Within EAM (force field), a (110)-oriented surface of cobalt (Co) (Fm-3m, cubic) (slab thickness = 12.2 Å) is found to have a surface energy of 2.60 J m⁻². When Co (Fm-3m) is measured, the mean surface energy is 2.282 J/m² (high temperature, near melting point).

A (0001)-oriented surface of lonsdaleite (carbon) (film thickness: 10.4 Å, termination: H) was studied in PBEsol, where its γ (relative to bulk and molecular H2) equals -0.979 J m⁻².

Within LDA, the (110) surface of zinc-blende HfC (F-43m) (10.7 Å film) is found to have a valence band maximum below the vacuum level of 3.49 eV.

A (100)-oriented surface of lithium thiophosphate (Li3PS4) (I-42m, tetragonal) (slab thickness = 13.9 Å) was studied in PBEsol, where its mean nearest-neighbour distance equals 2.165 angstrom, its distance between the top and bottom atomic planes of the slab equals 13.43 angstrom and its minimum atomic pair distance r_min equals 2.017 angstrom.

Within PBE, silicon on the gallium site (Si(Ga)) (site 1 of 3) in Ga7 Te10 (R32, rhombohedral) (1/14 substitution) (remark: doubtful) is found to have a lattice parameter a of 14.73 angstrom.

Within PBEsol, Br1 Nb1 Se1(001) surface (F-43m, cubic) (slab thickness = 5.2 Å) is found to have a mean nearest-neighbour distance of 2.560 angstrom, a distance between the top and bottom atomic planes of the slab of 3.127 angstrom and a minimum atomic pair distance r_min of 2.493 angstrom.

As5 Ga4 In1 (Imm2, orthorhombic) was studied in HSEsol (remark: doubtful: the result may owe much to the strain of another method's geometry), where its computed Eg equals 0.65 eV. When Ga0.8In0.2As (alloy, F-43m) is measured, the band gap is 1.13 eV (film, 300 K, direct, epitaxial single crystal on (100) GaAs, n = 1e17 to 1e18 cm-3, electroreflectance).

Within optB88-vdW, a two-dimensional (2D) nanosheet of S2 Se2 Sn1 Ti1 (Pm, monoclinic) (1 ML) is found to have a total DOS at the Fermi energy of 0.203 states/eV per atom.